## gaseous PH2(hmds), name: (bis(trimethylsilyl)amino)phosphine
binary-encounter-Bethe (BEB) theory on G0W0 levels//ωB97X-D3(BJ) results
remark: not checked against measurements
electron ionization (EI) cross-section peak energy: 68 eV

## gaseous GeMe3(dmae), name: (2-dimethylaminoethoxy)trimethylgermane
binary-encounter-Bethe (BEB) theory on G0W0 levels//ωB97X-D3(BJ) results
remark: not checked against measurements
electron ionization (EI) cross-section peak energy: 73 eV